Formula; Space group; Case; experimental value; Functional; Remark; Result
Al₂MnCu(1 1 0) surface; P4/mmm, No. 123; 7.9 Å thick layer; -; DFT (LDA); doubtful: it includes the strain energy of another functional's geometry; specific surface energy 1.84 J/m2
WNbS2Se2; P3m1; P substituting for Se (next to 3 Nb), 1 in 8; -; PBE+D3(BJ); -; "a-axis length 3.281 Å; c lattice constant 12.27 Å; mean distance between the dopant and its 3 nearest neighbours 2.465 Å; relative variation of the volume per atom -0.979 %"
NaCoF₄; Cmmm, No. 65; -; -; DFT-PBEsol; without LO-TO splitting; highest phonon wavenumber at q = 0 (without LO–TO splitting) 574 1/cm
Hg₂MgSTe₂(1 0 0) surface; Imm2, No. 44; 6.7 Å thick layer; -; PET-MAD-S 1.6+D3(BJ) (machine-learned potential); -; specific surface energy 0.43 J/m2
Cd2Zn3S5; Cm; B substituting for Zn (site 2 of 3), 1 in 9; -; PW91; doubtful: it includes the strain energy of another functional's geometry; substitutional energy 3.28 eV
delafossite PdCoO2; R-3m; neutral Co vacancy, 28-atom cell; -; DFT-PBE; doubtful: the average over energy may be far from the value at the Fermi level itself, and can even change the other way; average DOS within approximately ±0.4 eV of the Fermi level 0.543 states/eV per atom
ordered Sn₀.₇₅Ge₀.₂₅O₂; Immm, No. 71; In(Sn) defect (site 1 of 2), 1 in every 6 substituted; -; DFT-PBEsol; doubtful; "total magnetization of the cell 0.141 μB; max. atomic spin moment ms 0.016 μB"
TiGe₂O₆(0 0 1) surface; C2, No. 5; 17.3 Å thick layer; -; DFT-PBEsol; -; CBM depth below vacuum 4.70 eV
Ge₂SiN₄; Imma, No. 74; Ge(Si)⁰ defect, 28-atom host supercell; -; HSE06@PBE; -; "calculated max. energy gap near EF 3.444 eV; calculated energy gap between occupied and unoccupied states 3.444 eV"
Mg₂CdC₃N₆; C2/m, No. 12; -; -; DFT (LDA); -; average electron effective mass 1.05 m0
InN (indium mononitride); -; Pb(In) defect, 1 in every 18 substituted; -; MACE-MPA-0 (machine-learned potential); -; substitutional energy 1.72 eV
Pt2SSe2Te; Pm; -; -; PBE+D3(BJ); -; ΔHf -0.38 eV per atom
WPt₃; I4/mmm, No. 139; -; -; DFT-PBE; -; ΔHf -0.25 eV per atom
In₂Ga₄ScAlO₁₂; P1, No. 1; -; -; DFT-PBEsol; -; ΔHf -2.11 eV per atom
tetragonal diplatinum silicide; -; -; -; DFT-PBE; -; average DOS within approximately ±0.4 eV of the Fermi level 0.277 states/eV per atom
La₃ScGe₃(112̄0) surface; P6̄m2, No. 187; 11.7 Å thick layer; -; DFT (r2SCAN); -; work function φ 3.04 eV
BaMg₁₄Ga; Amm2, No. 38; Cd(Mg) defect (site 1 of 7), 1 in every 28 substituted; -; DFT-PBEsol; doubtful: it includes the strain energy of another functional's geometry; substitutional energy -0.18 eV
ScInN2; P4/mmm; (110) surface, 11.5 Å film; -; PET-OMat-S (machine-learned potential); -; specific surface energy 0.87 J/m2
ordered In₀.₂₅Ga₀.₇₅S; P3m1, No. 156; Si(Ga) defect (site 1 of 3), 1 in every 12 substituted; -; DFT (LDA); doubtful; "total magnetization of the cell 0.000 μB; max. atomic spin moment ms 0.000 μB"
wurtzite InP; P63mc; (11-20) surface, 8.3 Å film; InP (phase not stated): ionisation energy 5.69 eV (photothreshold); DFT-PBEsol; -; ionisation energy 5.40 eV
HgZn₂Te₃; P3m1, No. 156; -; -; DFT-PBEsol; doubtful: the gap is so narrow that the bands may be inverted; average electron effective mass 0.03 m0
W₂Nb₂Se₃STe₄; P3m1, No. 156; -; -; rVV10; doubtful: the cell and its end members may not have kept one structure; energy relative to the composition-weighted average of WNbS₂Te₂ and WNbSe₂Te₂ in their P3m1 forms 7.154 meV/atom
GaAlSbBi; -; slab cut parallel to the (112̄0) plane, thickness: approx. 9 Å, indexing: ordered cell; -; PBE+D3(BJ); -; CBM depth below vacuum 3.85 eV
NbB₂ (niobium diboride); Cmmm, No. 65; -; -; DFT-PBE; -; average DOS within approximately ±0.4 eV of the Fermi level 0.321 states/eV per atom
Ge₂Si; P3m1, No. 156; -; -; SCAN; -; "calculated max. energy gap near EF 0.623 eV; calculated energy gap between occupied and unoccupied states 0.623 eV"
Sc₂AlInSi₄O₁₄; C2, No. 5; -; -; DFT-PBEsol; -; "longitudinal wave velocity of the polycrystalline aggregate 7.912 km/s; transverse acoustic velocity vT in polycrystalline form 3.853 km/s; Debye temperature derived from elastic moduli 576.9 K"
Al4AsSb3; Cm; (010) surface, 10.7 Å film; -; DFT (LDA); -; ionisation energy 5.08 eV
hexagonal diamond elemental tin; P6₃/mmc, No. 194; -; -; DFT-PBE; -; average DOS within approximately ±0.4 eV of the Fermi level 0.107 states/eV per atom
MoSi₃C₄; P3m1, No. 156; Si(Mo)⁰ defect, 32-atom supercell, referenced to the pure elements; -; PET-MAD-S 1.6 (machine-learned potential); -; formation energy -0.78 eV
TiCrN2; P4/mmm; (110) surface, 8.3 Å film; -; MACE-MPA-0 (machine-learned potential); -; specific surface energy 1.05 J/m2
AgIn(1 0 0) surface; C2/m, No. 12; 7.2 Å thick layer; -; WC; -; calculated band gap 0.00 eV
Zn₃Si₂GeN₆(101̄0) surface; P31m, No. 157; 9.4 Å thick layer; -; DFT-PBE; -; "average distance from each atom to its closest neighbor 1.792 Å; film thickness (nucleus to nucleus) 8.348 Å; shortest interatomic distance d_min 1.640 Å"